Computed values

Calculations on the band of the antisymmetric Si-N stretch of N bonded to Hf and two Si (one mode per cell) at the reacting site after the step N-H* + HfCl4 → N-HfCl3* + HCl on β-Si3N4(0001) with surface densities of 6.0 nm⁻² for NH2 and 6.0 nm⁻² for NH (simulation cell of 1.5 nm²) with rev-vdW-DF2 (remark: such values missed their lab check in r2SCAN+rVV10; the product may have lower forms) yield a harmonic vibrational frequency of 1014 cm⁻¹.

With r2SCAN meta-GGA, we obtain for interstitial oxygen in amorphous indium gallium zinc oxide (In:Ga:Zn = 1:3:2) (Fermi energy at EC, chemical potential set by ½O2) (remark: a learned potential made the glass; not checked against measurements, and a related check on crystals missed) a standard deviation of the formation energy over sites, charge state -2 of 0.41 eV.

With HSE06-D3(BJ)//r²SCAN+rVV10, we obtain for the reaction Ni* + 2 HCl(g) + NH3(g) → Ni vacancy holding 2 H + NiCl2(NH3)(g) at a top Ni atom (originally bonded to 5 O) on bare NiO(100) surface (cell area 1.38 nm²) (remark: not checked against measurements) a ΔE_rxn per atom removed (overall reaction) of -0.56 eV.

With r²SCAN molecular dynamics, we obtain for the recoil ejection of SiF2 from the surface of amorphous SiO2 with free surface OH in reconstructed form, with HF added at 5.5 per nm² (19.89 eV recoil of SiF2 as a whole along the outward surface normal, 2 Si-O bonds to the surface, Si 2.10 Å below the highest atom, 1.45 nm² cell, 0 K, single trajectory, departing fragment = kicked atoms plus any ligands still attached, minus any atoms that broke away) (remark: a learned potential made the glass) a local magnetic moment of the ejected fragment (atomic spheres) at 7.09 fs of 0.00 μ_B, a local magnetic moment of the ejected fragment (atomic spheres) at 14.27 fs of 0.00 μ_B, a local magnetic moment of the ejected fragment (atomic spheres) at 22.92 fs of 0.00 μ_B, a local magnetic moment of the ejected fragment (atomic spheres) at 32.37 fs of 0.16 μ_B, a local magnetic moment of the ejected fragment (atomic spheres) at 44.34 fs of 0.16 μ_B and a local magnetic moment of the ejected fragment (atomic spheres) at 57.84 fs of 0.20 μ_B.

With DD-RSH-CAM, we obtain for bismuth replacing titanium (BiTi) in tetragonal lead(II) titanate in P4mm, #99 (remark: this method missed its lab check) a most positive stable charge of 1 e and a minimum stable charge state of -1 e.

Calculations on the vacancy–iron complex (VB–FeB) in c-boron nitride (most stable configuration on the diffusion path) with HSE06 hybrid DFT (remark: not checked against measurements) yield a lowest diagonal component of the elastic dipole tensor in its principal axes, for charge state -3 and a Fermi level at the valence band edge (positive if it swells the crystal) of 14.7 eV, a middle eigenvalue of the elastic dipole tensor, charge state -3, EF at the valence band maximum (positive for lattice expansion) of 28.8 eV and a largest principal elastic dipole component, q = -3, Fermi level referenced to and set at the VBM (positive sign for lattice dilation) of 34.3 eV.

With r2SCAN meta-GGA, we obtain for the gallium–carbon complex (GaAs–CAs) in zinc-blende gallium monoarsenide in F-43m, #216 (q = -1) a Bader partial charge q on one gallium atom lying 4.2 Å from the defect center of 0.44 e, an average net Bader charge of 2 arsenic atoms at a distance of 4.5 Å from the defect centre of -0.67 e, an average net Bader charge of 4 arsenic atoms at a distance of 5.2 Å from the defect centre of -0.67 e, a Bader partial charge q on one arsenic atom lying 5.3 Å from the defect center of -0.68 e and an average net Bader charge of 2 arsenic atoms at a distance of 6.0 Å from the defect centre of -0.67 e.

Calculations on a Ga atom (bonded to 4 O; 2.98 Å from the defect) at an O vacancy holding one H (charge +1; as H on metal; the missing O was bonded to 1 In, 2 Ga and 1 Zn; nearest metals Ga at 2.0 Å, Zn at 2.1 Å, In at 2.3 Å, Ga at 2.4 Å and Ga at 3.4 Å) in amorphous mixed oxide of indium, gallium and zinc in the atomic proportions 2:3:1 with HSE06 on r²SCAN geometries (remark: such values missed their lab check; a learned potential made the glass; includes a lasting rearrangement of the glass) yield a ⁷¹Ga quadrupole coupling C_Q (eQV_zz/h) of -12.5 MHz.

With r²SCAN+rVV10, we obtain for the band of the bend of SiH bonded to three Si (2 modes per cell) at the reacting site after the step Si2H6(g) → Si2H5* + H* (at the two atoms of one dimer (bare Si and bare Si)) on Si(001)-2×1 with adsorbed H on all spectator sites (simulation cell of 2.4 nm²) (remark: not checked against measurements; the product may have lower forms) an infrared band strength per cell for out-of-plane polarisation of 0.5 km/mol.

Calculations on the aqueous cleavage of the Ge-H bond of GeH(SiH3)2-H (a cluster model of SiGe) by OH⁻ with N(CH3)4⁺ (3 further explicit waters, etchant at 1 mol/L, its parts already together, direct path with no adduct) with LC-ωPBE-D3(BJ)/SMD//B3LYP-D4 (remark: this method missed its lab check) yield a Gibbs free energy of the reactant complex relative to the separated reactants at 25 °C of 24.3 kJ mol⁻¹, a relative Gibbs energy ΔG of the intermediate (bond cleaved, incoming group bound to the central atom, 25 °C, separated reactants as zero) of 117.2 kJ mol⁻¹, a free energy of the hydrogen-transfer transition state TS2 with respect to the isolated reactants at 25 °C of 118.2 kJ mol⁻¹ and a relative Gibbs energy of the post-reaction complex (25 °C, separated reactants as zero) of 20.9 kJ mol⁻¹.

With ωB97X-D3(BJ), we obtain for the product complex of the gas-phase ligand exchange Mo((CH3)3CN)2(N(CH3)2)2 + SiH2Cl2 → MoH((CH3)3CN)2(N(CH3)2) + SiHCl2N(CH3)2 (singlet) a silicon–nitrogen distance for the bond that the reaction forms of 1.84 angstrom and a Mayer bond order of the Si–N bond formed in the reaction of 0.81.

With HSE06 hybrid DFT, we obtain for N on O's site next to interstitial Cu in monoclinic HfO2 in P21/c (charge -1, spin 1/2, on the O site with 4 Hf at a mean 2.20 Å, about C1 symmetry, nucleus: Hf with 7 O at 2.07 to 2.29 Å and 1 Cu at 2.68 Å, 2.68 Å from the atom with the most spin) (remark: this charge is never the stable one) a Voronoi atomic spin population ρ of 0.167 electrons, a s-projected spin magnetization within the atom's PAW sphere of 0.002 electrons, a l = 1 component of the spin population in the atom's PAW sphere of 0.004 electrons and a d-projected spin magnetization within the atom's PAW sphere of 0.140 electrons.

With binary-encounter-Bethe (BEB) theory on G0W0 levels//ωB97X-D3(BJ), we obtain for gaseous TeHMe (name: hydrido(methyl)tellurium) (remark: not checked against measurements) a total ionisation cross section σ_ion for 10 eV electrons of 0.645 Å², a total ionisation cross section σ_ion for 12 eV electrons of 1.44 Å², a total ionisation cross section σ_ion for 15 eV electrons of 2.86 Å², a total ionisation cross section σ_ion for 20 eV electrons of 5.14 Å², a total ionisation cross section σ_ion for 30 eV electrons of 7.88 Å² and a total ionisation cross section σ_ion for 50 eV electrons of 9.43 Å².

Calculations on an ordered monolayer of the thiol C11H22S (R-SH → RS* + H*, R = undec-10-enyl, H* on a surface anion) on bare AlN(10-10) surface with r²SCAN+rVV10 on rev-vdW-DF2 geometries (remark: not checked against measurements; a small difference, which magnifies errors) yield an incremental reaction energy per added molecule (2.59 → 3.24 nm⁻², negative if exothermic) of -4.0 eV and an incremental reaction energy per added molecule (3.24 → 4.32 nm⁻², negative if exothermic) of -3.8 eV.

Calculations on Ir(EtCp)(chd) adsorbed on Ir(211) precovered with 5.5 H per nm² (1.82 nm² cell, chd: 1,3-cyclohexadiene) with rev-vdW-DF2 (remark: this method missed its lab check on clean surfaces; an adsorbate's ring lies on the surface, and has nearly left its metal) yield a surface binding energy of the adsorbate, Eb (negative if bound) of -3.57 eV and an E_ads − E_ads(clean surface), positive if weaker of 1.40 eV.

With ωB97M-V/SMD//B3LYP-D4, we obtain for the aqueous GeH2F-SiH3 + F⁻ reaction (Ge–Si cleavage, SiGe cluster model) (direct mechanism with no adduct intermediate, 3 additional explicit waters, etchant concentration 1 mol/L) (remark: this method missed its lab check; ωB97M-V's barriers for Ge and SiGe are far above those from measured etch rates) an overall free-energy barrier ΔG‡ (25 °C, largest climb from the reactants or any earlier minimum) of 144.5 kJ mol⁻¹, a log10 of the pseudo-first-order Eyring rate constant per bond in s⁻¹ at 25 °C and 1 mol/L etchant of -12.5 and a decimal logarithm of the second-order Eyring rate coefficient per bond in dm³ mol⁻¹ s⁻¹ at 25 °C and infinite dilution of -12.5.

Calculations on the zirconium–magnesium complex (ZrAl–MgAl) in sapphire (aluminum(III) oxide) (charge +1, spin 1/2, about C1 symmetry, nucleus: Zr with 6 O at 1.98 to 2.18 Å, part of the defect, 4.33 Å from the atom with the most spin) with r²SCAN on HSE06 geometries yield an e²qQ/h (⁹¹Zr) of -36.5 MHz and a Voronoi atomic spin population ρ of 0.000 electrons.

Calculations on an oxygen interstitial (O_i) in monoclinic BiSbTe3 in P2/m, #10 (ordered alloy) with HSE06 hybrid DFT (remark: an unsure finite-size correction; a lower state may be missing; spin-orbit coupling matters here, and is left out; a charge may not be stable; this method missed its lab check) yield a transition level (-2/0) above Ev of 0.36 eV and a transition level (-2/0) below Ec of 0.28 eV.

Calculations on a H monomer on W(100) with DFT (PBEsol) (remark: the same calculation in r2SCAN+rVV10 missed its lab check on barriers) yield an adatom migration barrier for hopping in the most favourable direction of 0.421 eV and a hopping barrier in the direction with the second-lowest diffusion barrier of 0.523 eV.

Calculations on diffusion of the pair of substitutional C and a vacancy on Si sites in bulk tetragonal MoSi2 with RPBE (remark: the same calculation in r2SCAN missed its lab check) yield a migration barrier Em of 1.37 eV.

Calculations on the carbon–carbon complex (C_i–C_i) in cubic carbon in Fd-3m, #227 (charge -1, C1 symmetry, local vibrational mode: the highest of 9 found about its light atoms, mainly a stretch of C-C) with HSE06 at r²SCAN's lattice yield a harmonic frequency of 2025 cm⁻¹.

With HSE06 hybrid DFT, we obtain for P on Si's site near the interface of SiO2 on the polar faces of 4H-SiC (2.3 Å into the amorphous SiO2 from interface 2, the C face, (000-1), of 4H-SiC against SiO2, at a site bonded to 1 C + 3 O) (remark: one site in one model; one charge is only metastable; its depth differs with its charge; this method missed its lab check) an Et − Ev (+1/0), 4H-SiC of 4.17 eV, a +1/0 transition level below the CBM of 4H-SiC of -1.03 eV, a (+1/0) charge transition level above the VBM of amorphous SiO2 of 6.43 eV, a (+1/0) charge transition level below the CBM of amorphous SiO2 of 1.05 eV, an Et − Ev (+1/-1), 4H-SiC of 3.20 eV and a +1/-1 transition level below the CBM of 4H-SiC of -0.06 eV.

Calculations on a surface Zn atom (bonded to 3 O, and to C of the adsorbate; 1.1 Å below the adsorbate-free surface's top heavy atom) beside intact adsorbed C2H4 on hydroxylated wurtzite ZnO(0001) with a bridging OH density of 5.6 × 10¹⁴ cm⁻² (adsorbate coverage of 0.92 per nm²) with PBEsol ΔSCF on r²SCAN+rVV10 geometries (remark: the slab has an unscreened polarization field; the slab's own field lowers the top's lines by roughly 0.2 eV against the substrate's; a bond of the surface opens) yield a zinc 2p3/2 core-electron binding energy shift (ΔCEBE) from the same level in the substrate of -0.32 eV.

Calculations on an MFM capacitor at V = 0 (film: Pca21 HfO2 (111), both electrodes: Ru (0001)) (6 cation planes thick, hcp Ru strained to fit the film, abrupt single-domain model, polarization counted from cubic fluorite, polarized from bottom to top, with one O vacancy just above cation plane 5 from the bottom (by its place in the cubic fluorite), on a site that is fourfold in the bulk, one per 45 Å², neutral cell) with PBEsol with a finer k-mesh on r²SCAN+rVV10 geometries (remark: not checked against measurements; includes a slide or shear of the stack) yield an energy of vacancy formation (uncorrected, O2 reservoir at 0 K) of 5.81 eV.